First-principles data

low-cristobalite SiO<sub>2</sub>(101) carrying 4.9 single silanol (≡Si–OH) sites per nm², etch step (*O)3SiF + CF4(g) → (*O)2SiF2 + *OCF3 (CF4 breaking the Si-O back bond), simulation cell of 1.63 nm²; r2SCAN+rVV10; Si-F distance at the transition state (a bond that the reaction forms) 1.69 Å; O-C distance at the transition state (a bond that the reaction forms) 2.34 Å; fluorine–carbon separation in the transition state for the bond that breaks 2.23 angstrom; silicon–oxygen separation in the transition state for the bond that breaks 1.75 angstrom; lower bound on the imaginary frequency of the transition state 213 cm⁻¹